First-principles data

[derived from AMSET without the carriers' screening of phonons (r²SCAN's bands fitted to HSE06's, with spin-orbit coupling), and from the phonons' Boltzmann equation (r²SCAN+rVV10)] HgCd2Se3 (#9): figure of merit zT at 600 K and optimal electron doping, with κl scaled from its 300 K value = 0.54
[r²SCAN, for the best-conducting or the mean polarisation] HfTa3C2 (#164) (remark: above a zero of ε1 at 1.30 eV that is too damped to count): energy ħω_pl of the lowest plasma resonance (highest-conductivity or mean polarisation) = 22.36 eV
[r²SCAN+U] Ti2VO5 (C2/c), gap: HSE06, wavelength: 589, thickness: 30: calculated Kane energy at the minimum direct band gap = 0.03 eV
[r²SCAN+rVV10] 4H-stannic selenide: max. principal κL (300 K, BTE, r2SCAN) = 9.80 W m-1 K-1
[r²SCAN+rVV10] TiV2O4(310) surface (#227): surface energy = 1.91 J/m²
[r²SCAN with independent particles and HSE06's gap, where absorption reaches 1 per μm] ZrSiO4 (I41/amd), gap: HSE06, wavelength: 589, thickness: 500 (remark: by direct transitions alone, 0.32 eV above the indirect gap): threshold energy hν for an absorption coefficient of 1 per micron = 6.77 eV
[r2SCAN] Ti2Ta3Mo4 (#139): volumetric mass density = 11.36 g/cm3, E_hull (compound itself excluded from the hull) = 30 meV atom⁻¹, E_coh = 6.30 eV/atom, DOS(EF) = 0.82 per eV per atom
[HSE06] KTb2CuSe4 (#63) (remark: 4f levels left out): calculated energy gap = 1.67 eV
[r2SCAN] Pd2Ag2Zn (I4/mmm): bulk elastic modulus = 134 GPa
[r²SCAN, from the optical spectrum] Er3Co2Ge4 (C2/m): ωp,intra = 2.28 eV
[derived from AMSET without the carriers' screening of phonons (r²SCAN's bands fitted to HSE06's, with spin-orbit coupling), and from the phonons' Boltzmann equation (r²SCAN)] LaYO2(O2) (#8): figure of merit zT at 900 K and optimal electron doping, with κl scaled from its 300 K value = 0.101
[linear response in r²SCAN] Er3CuAl3Si2 (#189): λ = 0.39
[HSE06] SrAs2O6 (#162): calculated energy gap = 5.67 eV
[Ziman's formula (on r²SCAN's electron-phonon coupling, with PBEsol's spin-orbit correction)] Ta4SeS (P4mm): d ln ρe-ph/dT at room temperature (r2SCAN, SOC-corrected where applicable) = 0.356 % per K
[r2SCAN] Heusler Co2MnSb (#225): shear modulus = 89 GPa, E = 231 GPa
[isotropic Eliashberg theory in r²SCAN] Sm2TcAl3 (#194): superconducting critical temperature Tc from the isotropic Eliashberg equations = 0.0 K